PW91 run on YAl2 (Fd-3m), -0.5% biaxial strain in the (001) plane finished: mean atomic volume = 20.2 A^3/atom
PET-OMAD-S (machine-learned potential) run on trigonal Ga2AlSb3 (gallium aluminum antimonide) (P3m1, no. 156) finished: mean atomic volume = 28.7 A^3/atom